With r²SCAN+rVV10, we obtain for AuInS₂ (P4₂/m, no. 84) a calculated min. direct gap of 3.246 eV. With r2SCAN meta-GGA, we obtain for Al5P2Sb3 (Imm2) a calculated density of 3.660 g/cc, an average nearest-neighbor distance of 2.472 Å, a lattice constant a of 4.162 Å, a unit-cell edge length b of 20.80 Å, a c lattice constant of 5.892 Å and a mean distance d_avg of the 4 nearest atoms from the Al site of 2.555 Å. Calculations on Tl2Al2SeTe3 (P3m1) with r²SCAN+rVV10 (remark: without LO-TO splitting) yield a maximum zone-center phonon frequency (no LO-TO splitting) of 356 cm^-1. Calculations on Sc₂N (P6₃mc, no. 186) ((112̄0)-plane biaxial strain: +3.6%) with r2SCAN meta-GGA yield a lattice constant a of 3.303 Å, a c lattice constant of 11.08 Å, a calculated density of 3.381 g/cc, an average nearest-neighbor distance of 2.220 Å, a shortest N–neighbor distance in the first coordination shell of 2.208 Å and a longest N bond length in the first coordination shell of 2.317 Å. With optB88-vdW, we obtain for BaCaAg₂As₂ (P3̄m1, no. 164) a c44 of 26.86 GPa, a Poisson's ratio from the Hill-averaged bulk and shear moduli of 0.264, a longitudinal wave speed c_L in a polycrystal of 3.890 km s⁻¹, a polycrystalline transverse sound velocity of 2.205 km s⁻¹ and a θ_D from the mean sound velocity of 247.7 K. Calculations on Nb₂MoZn (P4/mmm, no. 123) (-1.5% strain applied along the [110] axis) with HSE06 hybrid DFT yield a mean atomic volume of 16 A^3/atom. With r2SCAN meta-GGA, we obtain for GaScIn₂N₄ (Cm, no. 8) ((100)-plane biaxial strain: -1%) an E_strain of 3.299 meV/atom and a mean in-plane stress σ_∥ (positive = tensile) of -4.659 GPa. Calculations on Al₄SiO₈ (C2/m, no. 12) with r²SCAN+D3(BJ)-ATM (remark: doubtful: it includes the strain energy of another functional's geometry) yield a formation enthalpy of -3.2 eV atom⁻¹.